Calculated properties

* SrCaInN [Cmcm], (110)-oriented surface, 10.6 Å film: HSE near-Fermi-level density of states (DOS, window half-width ≈ 0.2 eV) 0.252 states/eV per atom
* CaRu6P4 [P-6m2], neutral N_i center, 33-atom cell: LAK near-Fermi-level density of states (DOS, window half-width ≈ 0.4 eV) 0.492 states/eV per atom
* Hf4ZnN2 [P21/m], neutral Hf vacancy (3-fold site), 28-atom cell, from the pure elements: GGA-PBEsol ΔEf 3.08 eV
* Ca2Ag4Zn3Al [P-4m2], neutral V_Ag center (site 2 of 3), 30-atom cell, from the pure elements: r²SCAN ΔEf 0.84 eV
* AgGa6 [P4/mmm], neutral V_Ga center (8-fold site), 28-atom cell: EV93 near-Fermi-level density of states (DOS, window half-width ≈ 0.4 eV) 0.384 states/eV per atom
* Pt9Pd2Au [P4/mmm], neutral Pd-on-Pt antisite (site 2 of 4), 24-atom cell, from the pure elements: DFT-LDA (remark: doubtful: it includes the strain energy of another functional's geometry) ΔEf -0.02 eV
* Tl2Se5 [C2/m], (110)-oriented surface, 12.3 Å film: PET-OMat-S (machine-learned potential) surface energy per unit area 0.07 J/m2
* Ba6Pt2Au [P-31m], neutral V_Pt center, 27-atom cell: HSE03 near-Fermi-level density of states (DOS, window half-width ≈ 0.4 eV) 0.685 states/eV per atom
* Ta4Al2CN [P-3m1], O substituting for N, 1 in 4: HSE near-Fermi-level density of states (DOS, window half-width ≈ 0.4 eV) 0.289 states/eV per atom
* LaCoPdSb2 [P4/nmm], (110)-oriented surface, 9.0 Å film: GGA-PBEsol near-Fermi-level density of states (DOS, window half-width ≈ 0.2 eV) 0.700 states/eV per atom
* SrRhSn [P4/nmm], neutral V_Rh center, 24-atom cell, from the pure elements: HSE (remark: doubtful: it includes the strain energy of another functional's geometry) ΔEf 1.32 eV
* ThSb, (110) slab, about 11 Å thick, with Gd for the outermost Th: HSE calculated energy gap 0.00 eV
* Y3RhAl3Sn2 [P31m], neutral Y interstitial, 27-atom cell: MN15-L (remark: doubtful: a label or description may not fit the structure that was computed) near-Fermi-level density of states (DOS, window half-width ≈ 0.4 eV) 0.475 states/eV per atom
* ScIr2Ga4 [R-3m], Zn_Ga center (10-fold site), 1 in 16: HSE substitution energy E_sub 0.54 eV
* Cd5ZnS2Se4 [P31m], neutral V_Se center (site 1 of 2), 36-atom cell: mBJ calculated largest energy gap near the Fermi level 2.335 eV, calculated occupied-unoccupied gap 2.335 eV
* Ge7S3Se4 [Cm], neutral V_S center (site 1 of 3), 42-atom cell, from the pure elements: r²SCAN (remark: doubtful: it includes the strain energy of another functional's geometry) ΔEf 2.12 eV
* Ca2Mg3Zn [R-3m], neutral O_i center, 24-atom cell, from the pure elements: r²SCAN (remark: doubtful) ΔEf -4.92 eV
* TiAlBrCl5 [P1]: r²SCAN formation energy per atom -1.68 eV/atom
* In5Al3Sb8 [Cm], neutral V_In center (site 4 of 5), 48-atom cell, from the pure elements: MS-PBEl (remark: doubtful: it includes the strain energy of another functional's geometry) ΔEf 2.06 eV
* RhGaSe3 [P21/m], sheet, 3 layers: DFT-LDA VBM depth below vacuum 5.60 eV
* BaPtZn3 [Cmc21], (010)-oriented surface, 6.0 Å film: GGA-PBEsol surface energy per unit area 0.64 J/m2
* AuAg2 [I41/amd], neutral Ag_Au center, 24-atom cell, Ag-rich: GGA-PBEsol (remark: doubtful: it relaxed to a cell whose proportions differ from the given one's by over 8%) ΔEf -0.02 eV
* Sr3Ta2TiO9 [P-3m1], neutral V_Ta center, 30-atom cell, from the pure elements: SevenNet-l3i5 (machine-learned potential) ΔEf 4.27 eV
* Ba4NaAgLi2Te4F4 [I-42m]: r²SCAN hole effective mass (harmonic mean over directions) 0.723 m_e, alloy formation enthalpy from the P-4m2 parent compounds Ba2AgLiTe2F2 and Ba2NaLiTe2F2 2.335 meV atom⁻¹